Calculated properties

* AuCaInY in #99: r²SCAN zz component of the In electric-field-gradient tensor in its principal axis system -10.1 ×10²¹ V/m², indium electric field gradient (EFG) asymmetry parameter 0.00, modulus of the indium nuclear quadrupole coupling e²Qq/h 188 MHz, frequency of the uppermost In NQR line 31.3 MHz
* As2Cu3Sr in #12: r²SCAN zz component of the Sr electric-field-gradient tensor in its principal axis system -1.03 ×10²¹ V/m², strontium electric field gradient (EFG) asymmetry parameter 0.20, modulus of the strontium nuclear quadrupole coupling e²Qq/h 7.57 MHz, frequency of the uppermost Sr NQR line 1.26 MHz
* GaNi2Sc4Zn in #166: r²SCAN zz component of the Ni electric-field-gradient tensor in its principal axis system -0.04 ×10²¹ V/m², zz component of the Zn electric-field-gradient tensor in its principal axis system -0.06 ×10²¹ V/m², zinc electric field gradient (EFG) asymmetry parameter 0.00, modulus of the zinc nuclear quadrupole coupling e²Qq/h 0.176 MHz, frequency of the uppermost Zn NQR line 0.053 MHz, zz component of the Ga electric-field-gradient tensor in its principal axis system -0.14 ×10²¹ V/m²
* Ba5BrSe4 in #71: r2SCAN+rVV10 zz component of the Br electric-field-gradient tensor in its principal axis system 0.94 ×10²¹ V/m², bromine electric field gradient (EFG) asymmetry parameter 0.52, modulus of the bromine nuclear quadrupole coupling e²Qq/h 7.04 MHz, frequency of the uppermost Br NQR line 3.68 MHz